Calculated properties

Compound, Space group, Method, Result
AgHfSi2, P4/nmm, HSE03+SOC, calculated energy gap 0.0 eV
Ba2Cu3Se2Te2, I4/mmm, r²SCAN, average volume per atom 27 Å3/atom
Ag5Au3, Amm2, r²SCAN, ΔH_f 0.0 eV per atom
Al4Cu2NiPt, Imma, MACE-MPA-0 (machine-learned potential), shear sound speed (polycrystalline) 2.110 km s⁻¹; θ_D from elastic constants 300.5 K